Calculated properties

| crystal | space group | method | calculated band gap [eV] |
|---|---|---|---|
| WTa2EuS6 | Amm2 | HSE06 | 1.60 |